Computed values

## transition state of the gas-phase protolysis MoHCp2I + HI → MoCp2I2 + H2, on the singlet surface
ωB97X-D3(BJ) results
breaking Mo–H bond length: 2.64 Å
MBO of the breaking Mo–H bond: 0.14
breaking H–I bond length: 2.70 Å
MBO of the breaking H–I bond: 0.03
length of the developing molybdenum–iodine bond: 3.63 Å
Mayer's bond order for the nascent molybdenum-iodine bond: 0.33

## transition state of the gas-phase insertion MoHCp(CO)3 + SiCl2 → Mo(SiHCl2)Cp(CO)3, on the singlet surface
ωB97X-D3(BJ) results
breaking Mo–H bond length: 1.90 Å
MBO of the breaking Mo–H bond: 0.33
length of the developing molybdenum–silicon bond: 2.73 Å
Mayer's bond order for the nascent molybdenum-silicon bond: 0.54
length of the developing silicon–hydrogen bond: 1.59 Å
Mayer's bond order for the nascent silicon-hydrogen bond: 0.59